Computed values

According to DFT (r2SCAN), rhombohedral NaICl<sub>6</sub> [R-3, no. 148] has a hole effective mass m<sub>h</sub>* harmonically averaged over directions of 4.007 mₑ, a modulus of rigidity (Hill average) of 6.80 GPa, an E<sub>Hill</sub> of 17.33 GPa, a C<sub>11</sub> of 21.37 GPa and a C<sub>12</sub> of 6.77 GPa.

According to r2SCANh, trigonal K<sub>2</sub>PbSe<sub>2</sub> [P-3m1, no. 164] has a calculated bandgap energy of 1.88 eV.